DFT results

We ran r2SCAN+U on Cr₈Fe₃MgO₁₆ (P4̄m2, no. 115) (remark: without LO-TO splitting) and found that its top optical phonon is 681 cm⁻¹.